ZnTa2N4 (zinc tantalum nitride) (space group Fd-3m) was studied in r2SCAN meta-GGA, where its calculated band gap equals 0.56 eV.

Within HISS, the (0 1 0) facet of CdGa4Bi4S (cadmium gallium bismuth sulfide) (space group R3m) (4.4 Å film) (remark: doubtful: it includes the strain energy of another functional's geometry) is found to have a surface energy of 0.31 J/m².